{"formula": "tetragonal La2RhNiB2N2", "sg": "P-4m2", "xc": "PBEsol", "intrinsic resistivity at 300 K [μΩ cm]": 18.9}